Calculated properties

Crystal	Symmetry	Case	Method	Remark	Energy of substitution [eV]
tetragonal CrRh₂Sn	P4/mmm, tetragonal	Rh-site Pt (PtRh), sublattice concentration 1/16	DFT (r2SCAN)	-	-0.08
Ti5Pt3	Cmmm	Co substituting for Pt (next to 4 Pt and 8 Ti), 1 in 12	r²SCAN+rVV10	-	1.59
MgHgO2	R-3m	Ca substituting for Mg, 1 in 13	DFT (r2SCAN)	-	-0.59
Mn5Si3-type pentatitanium trisilicide	-	Ti-site Y (YTi) (8-fold site), sublattice concentration 1/20	hybrid DFT (HSE06)	-	2.61
tetragonal WPd₃Cu₂	P4/mmm, tetragonal	Cu-site Ag (AgCu), sublattice concentration 1/8	DFT (r2SCAN)	-	0.39
LiZnPO4	I-4	Sn substituting for P, 1 in 5	DFT (r2SCAN)	-	7.41
orthorhombic Mn₃Fe₆Pt₂Pd	Pmm2, orthorhombic	Pt-site Al (AlPt) (next to 6 Fe, 6 Mn, 1 Pd and 1 Pt), sublattice concentration 1/4	DFT (r2SCAN)	-	0.72
tetragonal NiIn₅	I4/mcm, tetragonal	In-site Ge (GeIn) (10-fold site), sublattice concentration 1/20	PET-MAD-S 1.6 (machine-learned potential)	-	0.49
HfZrSi2	Amm2	As substituting for Si (next to 4 Hf, 2 Si and 3 Zr), 1 in 12	DFT (r2SCAN)	-	0.48
rhombohedral ordered SnGe₀.₅Si₁.₅N₄	R3m, rhombohedral	Sn-site Bi (BiSn) (4-fold site), sublattice concentration 1/4	hybrid DFT (HSE06)	doubtful: it includes the strain energy of another functional's geometry	3.53
tetragonal Ti₂CoGa	P4/mmm, tetragonal	Co-site Ni (NiCo), sublattice concentration 1/8	DFT-PBEsol	-	-0.05
orthorhombic ordered Ta₀.₅Nb₀.₅MoS₄	Pmm2, orthorhombic	Nb-site Bi (BiNb), sublattice concentration 1/4	DFT (LDA)	doubtful: it includes the strain energy of another functional's geometry	4.79